amorphous InGaZnO_x (In/Ga/Zn molar ratio 4/2/3), O atom (neighbours Zn at 2.05 Å (which has 4 O), Zn at 2.10 Å (4 O), In at 2.13 Å (3 O), In at 2.16 Å (5 O); 3.5 Å from the defect) at an O vacancy holding one H (charge 0; as H on metal; the missing O was bonded to 3 In and 1 Zn; nearest metals In at 1.9 Å, In at 2.4 Å, Zn at 2.5 Å, In at 2.6 Å and Zn at 3.6 Å) | HSE06 on r2SCAN geometries (remark: a learned potential made the glass; it may ionize in a larger cell; this form is never the stable one in HSE06) | net s spin on the atom (in its PAW sphere): 0.007 electrons | net p spin on the atom (in its PAW sphere): 0.055 electrons
amorphous InGaZnO4, Ga atom (neighbours O at 1.79, 1.83, 1.85 and 1.89 Å; nearest metal Ga at 2.90 Å; 4.58 Å from the defect) at an O vacancy holding one H (charge 0; as H on metal; the missing O was bonded to 1 Ga and 2 Zn; nearest metals Zn at 1.8 Å, Ga at 1.9 Å, Zn at 2.0 Å, Zn at 2.7 Å and Zn at 3.3 Å) | LAK on r2SCAN geometries (remark: a learned potential made the glass; it may ionize in a larger cell; this form is never the stable one in HSE06) | net s spin on the atom (in its PAW sphere): 0.007 electrons | net p spin on the atom (in its PAW sphere): 0.005 electrons | net d spin on the atom (in its PAW sphere): 0.001 electrons
amorphous oxide of Ga and Zn in the atomic ratio 5:1, Zn atom (neighbours O at 1.93, 1.99, 2.00, 2.18 and 2.33 Å; nearest metal Ga at 2.97 Å; 5.13 Å from the defect) at an O vacancy (charge +1; the missing O was bonded to 3 Ga; nearest metals Ga at 1.9 Å, Ga at 2.1 Å, Ga at 2.9 Å, Ga at 3.0 Å and Zn at 3.5 Å) | DFT-r2SCAN (remark: a learned potential made the glass; this form is never the stable one in HSE06) | net s spin on the atom (in its PAW sphere): 0.003 electrons | net p spin on the atom (in its PAW sphere): 0.002 electrons | net d spin on the atom (in its PAW sphere): 0.002 electrons